Simulation summary

[RPBE//rev-vdW-DF2] dissociation of adsorbed CH3CH2CH into CH3CH2C* and H* on Si-terminated C54 TiSi2(111): reaction barrier measured from the adsorbed reactant = 0.65 eV
[r2SCAN+rVV10//rev-vdW-DF2] surface reaction CHCHCCH_ads → CHCCHC_ads + H_ads on single-crystal Ru(10-15) (remark: the same calculation in rev-vdW-DF2 missed its lab check): reaction barrier measured from the adsorbed reactant = 0.36 eV